Computed values

trigonal SrPbHg$_2$O$_2$S$_2$ in P3m1, #156
functional: rVV10
heat of formation: -1.09 eV per atom

BeZnS2 in P-4m2
functional: LDA
heat of formation: -1.03 eV per atom

tetragonal Sr$_2$PdAuN in P4/mmm, #123
functional: MS-B86bl
heat of formation: -0.30 eV per atom

cubic PdNiIn$_2$ in Fm$\bar{3}$m, #225
functional: BEEF-vdW
heat of formation: -0.25 eV per atom

tetragonal VNi$_2$Si$_3$ in P$\bar{4}$m2, #115
functional: PBEsol
heat of formation: -0.41 eV per atom

orthorhombic Zr$_2$ZnIn in Pmmm, #47
functional: r²SCAN
heat of formation: -0.35 eV per atom

HfPt3S3Se5 in Pm
functional: r2SCAN+D3(BJ)
heat of formation: -0.73 eV per atom

triclinic ZnCd$_2$Al$_2$Te$_6$ in P1, #1
functional: PBEsol
heat of formation: -0.37 eV per atom